Formula	Space group	Case	Method	Remark	Result
an O vacancy holding one H in amorphous In-Sb oxide (In:Sb = 5:1)	-	charge 0, with H bonded to In at 1.86 Å, In at 1.90 Å, and 2.47 Å from the nearest O	r2SCAN	a learned potential made the glass	Bader net charge on hydrogen -0.46 e
an O vacancy holding one H in amorphous In2O3 (in cells of 150 atoms)	-	charge 0, with H bonded to In at 1.86 Å, In at 1.96 Å, and 2.43 Å from the nearest O	r2SCAN	a learned potential made the glass	Bader net charge on hydrogen -0.48 e
Fe	Im-3m	cleavage through a sheet of interstitial H in the (100) plane, 3.22 H per nm² or 1 per 4 primitive cells of the plane, neutral cell, cut between atomic planes 1.39 Å apart, with H on the relaxed surface after cleaving	PBEsol	-	partial charge on hydrogen from Bader analysis -0.37 e; minimum H-Fe distance 1.732 Å; vertical position of H with respect to the outermost host atom (positive outward) 0.37 Å; μ(H) 0.02 μ_B
substitutional H on an O site in amorphous indium zinc oxide (In/Zn = 5/1)	-	in charge state 0, with hydrogen bound to three indium atoms (1.86, 2.17, 2.43 Å) and 2.88 Å from the nearest oxygen	r2SCAN	a learned potential made the glass	Bader net charge on hydrogen -0.49 e
interstitial H in amorphous In-Si-Zn oxide (In:Si:Zn = 3:1:2)	-	charge 0, with H bonded to Zn at 1.76 Å, In at 2.43 Å, and 1.99 Å from the nearest O	r2SCAN	a learned potential made the glass	Bader net charge on hydrogen -0.12 e